crystal	case	theory	remark	result
N_O in the Mo(110)/a-Al2O3/Mo(110) stack with 6.2 excess O per nm²	1.0 Å from the electrode's outer plane at interface 1, at a site bonded to 1 Al + 3 Mo, 8.9×10¹³ per cm²	PBEsol	one site in one model; the defect moves or rebonds away from this site; includes a wider rearrangement of the stack; not checked against measurements	formation energy at the metal gate Fermi level, chemical potentials from N2 and O2 molecules 2.01 eV
the gas-phase dissociative electron attachment e⁻ + CH2Br → CHBr + H⁻	-	r2SCAN-D4//ωB97X-D3(BJ)	not checked against measurements; a ground state's spin is unsure	reaction threshold energy from thermochemistry at 0 K 3.74 eV